formula; symmetry; case; functional; remark; result
half-Heusler LuPtBi; F-43m; (110) surface, 11.5 Å film; DFT-PBE; -; work function φ 3.72 eV
KAu4Sn2; I4/mcm; neutral K interstitial, 28-atom cell, from the pure elements; PW91; doubtful: it includes the strain energy of another functional's geometry; energy of formation 0.35 eV
Si2N2O; Cmc21; (010) surface, 5.5 Å film; DFT (LDA); -; E_vac − E_CBM 4.16 eV
TaVO₄(010); Cmmm; 13.3 Å thick film; DFT-PBEsol; -; "D(E) averaged from about 0.2 eV below to about 0.2 eV above E_F 0.529 states/eV per atom; spin polarization around the Fermi energy 93.41 %; highest spin magnetic moment among all atomic sites 1.345 Bohr magnetons"